* calcium sulfide (100) (Fm-3m) on germanium(100) (Fd-3m): r2SCAN+rVV10 minimum interfacial distance 2.51 angstrom, interfacial dipole shift -1.85 eV
* interface between titanium nitride and Cd<sub>2</sub>SeTe(110): r2SCAN interface energy E<sub>int</sub> 1.63 J/m²
* copper(I) iodide (100) (F-43m) with a potassium fluoride (100) (Fm-3m) overlayer: r2SCAN+rVV10 with HSE06 band edges valence-band offset (KF minus CuI) -3.34 eV, conduction-band offset (KF minus CuI) 2.50 eV
* In<sub>5</sub>Ir<sub>2</sub>Hf<sub>4</sub> [P2/m, no. 10]: r2SCAN shear modulus G 56 GPa, elastic modulus (E) 142 GPa
* MnGa(001) (P4/mmm) on zinc sulfide (100) (F-43m): r2SCAN+rVV10 minimum interfacial distance 2.30 angstrom
* Al<sub>9</sub>Pt<sub>3</sub>Ho<sub>2</sub> [Cmcm, no. 63]: r2SCAN cell volume per atom 16.7 Å³/atom
* lead titanate/NaTa<sub>0.5</sub>Sb<sub>0.5</sub>O<sub>3</sub> interface, strained to LaAl<sub>0.75</sub>Ga<sub>0.25</sub>O<sub>3</sub> (001): a dielectric-dependent hybrid + SOC valence-band offset (PbTiO<sub>3</sub> minus NaTa<sub>0.5</sub>Sb<sub>0.5</sub>O<sub>3</sub>) 2.23 eV, calculated energy gap of PbTiO<sub>3</sub> 2.16 eV, calculated energy gap of NaTa<sub>0.5</sub>Sb<sub>0.5</sub>O<sub>3</sub> 5.56 eV
* magnesium chloride (0001) (P-3m1) on copper antimony disulfide (001) (Pnma): r2SCAN+rVV10 work of separation (WoS) 0.231 J/m², minimum interfacial distance 3.47 angstrom, interfacial dipole shift -0.152 eV